DFT results

## the aqueous cleavage of the Ge-Ge bond of Ge(OGeH3)(GeH3)2-GeH3 (a cluster model of germanium under its native oxide) by HF2⁻, 3 further explicit waters, etchant at 1 mol/L, direct path with no adduct
LC-ωPBE-D3(BJ)/SMD//B3LYP-D4 results
remark: this method missed its lab check; ωB97M-V's barriers for Ge and SiGe are far above those from measured etch rates
Gibbs free energy barrier at 25 °C (largest rise from the reactants or any preceding minimum): 141.0 kJ mol⁻¹
log₁₀(k<sub>TST</sub>/s⁻¹) per bond (25 °C, [etchant] = 1 M): -11.9

## HF<sub>2</sub>⁻-induced splitting of Y(OH)<sub>2</sub>(H<sub>2</sub>O)-OY(OH)<sub>2</sub>(H<sub>2</sub>O) (Y<sub>2</sub>O<sub>3</sub> model cluster) at its Y–O bond under aqueous conditions, 3 additional explicit H₂O, etchant at 1 mol L⁻¹, path starting with binding of the new group at the metal center
LC-ωPBE-D3(BJ)/SMD//B3LYP-D4 results
remark: this method missed its lab check; the metal has fewer neighbors than in many solids, so may react far more easily than its film; the metal may hold too few waters; ωB97M-V's barriers on metals are below measured ones; forms with a further bridge, which can be much lower, were left out
Gibbs free energy barrier at 25 °C (largest rise from the reactants or any preceding minimum): 35.5 kJ mol⁻¹
log₁₀(k<sub>TST</sub>/s⁻¹) per bond (25 °C, [etchant] = 1 M): 6.6